Computed values

When HgZnSeS in #160 (gap: HSE06, wavelength: 2000, height: 310) is calculated with r2SCAN+rVV10 with the gap of HSE06, with independent particles, the maximum refractive index over all polarization directions at a wavelength of 2000 nm is 2.76. We ran r2SCAN with the gap of HSE06, with independent particles on Mg₅SeS₄ in #139 (gap: own, wavelength: 2000, height: 400) and found that its maximum refractive index over all polarization directions at a wavelength of 2000 nm is 2.27.